Simulation summary

With DFT (PBEsol), we obtain for Ge2 O8 Si1 Sn1 (space group No. 6) a V/N of 10 Å³ per atom.
Calculations on a Ni substitutional on Ru (next to 1 Pt and 11 Ru) in Pt1 Ru5 (space group No. 59) (5% Ni) with DFT (PBEsol) yield a mean density of states in a window of roughly ±0.4 eV centred on E<sub>F</sub> of 0.995 states/eV per atom.
With SevenNet-l3i5 (machine-learned potential), we obtain for neutral antisite S on the Ta sublattice in a sheet of S2 Ta1 (36-atom cell, Ta-rich) an E<sub>f</sub> of 6.2 eV.
Calculations on Pb1 Si2 (space group No. 187) with DFT (PBE) yield a volumetric mass density of 5.427 g/cm³, a mean NN distance of 2.483 Å, an a-axis length of 4.201 Å, a lattice parameter c of 21.09 Å and an avg. distance from Si to its 4 NNs of 2.548 Å.
With DFT (LDA), we obtain for a film with its surfaces parallel to the (111) planes of Al3 Co1 (about 11 Å thick, with Sb for the outermost Al) a vacuum work function of 3.9 eV.
With PET-OMAD-S (machine-learned potential), we obtain for Cd2 Hg1 Se1 Te2 (space group No. 156) an incompressibility of 43 GPa.
With r²SCAN+rVV10, we obtain for Co2 Fe2 Mn1 Ni1 Pd1 Pt1 (space group No. 160) a mean density of states in a window of roughly ±0.4 eV centred on E<sub>F</sub> of 0.787 states/eV per atom, a degree of spin polarisation around E<sub>F</sub> of -59.88 % and a maximum local spin moment of 3.631 μB.
With DFT (PBE), we obtain for Co1 Fe2 Ni2 (space group No. 139) a mean density of states in a window of roughly ±0.2 eV centred on E<sub>F</sub> of 0.980 states/eV per atom, a degree of spin polarisation around E<sub>F</sub> of -57.25 % and a maximum local spin moment of 2.580 μB.